DFT results

At the Boltzmann equation in PET-OMat, on a structure that the potential relaxed and DFT didn't level, triclinic MgMn₂P₂O₈ [P1̄] (temperature: 300) (remark: without scattering by spins) shows a lattice thermal conductivity κ_b at 300 K from BTE calculations with an ML potential of 3.77 W/m·K and a c-axis κ_lat at 300 K from Boltzmann transport with a machine-learned force field of 2.89 W/m·K.
At the r2SCAN level, breyite (CaSiO3) [P-1] shows a heat of formation of -3.26 eV/atom. In experiments on CaSiO3 (P-1), the formation enthalpy is -378.6 kcal/mol (β (wollastonite), 298 K).
According to Boltzmann equation in r2SCAN, Sr4Hf3TiO12 [P-1] has an off-diagonal fraction κ_OD/κ_L at 300 K (BTE, r2SCAN) of 28.32 %, a max/min LTC anisotropy at 300 K (DFT-r2SCAN + BTE) of 1.09, a 300 K lattice thermal conductivity (LTC) in the lowest-κ direction from r2SCAN Boltzmann transport calculations of 2.44 W/m·K, an average frequency-normalised phonon linewidth at 300 K (Boltzmann transport, r2SCAN) of 3.95 %, an isotropic average of the lattice thermal conductivity tensor at 300 K (Boltzmann transport, r2SCAN meta-GGA) of 2.57 W/m·K and an average lattice thermal conductivity at 300 K for a grain size of 20 nm (r2SCAN) of 1.9 W/m·K.
According to r2SCAN, orthorhombic Cu₂SiS₃ [Cmc2₁] has a largest eigenvalue of κ_lat (r2SCAN, phonon BTE, T = 300 K) of 6.46 W/m·K.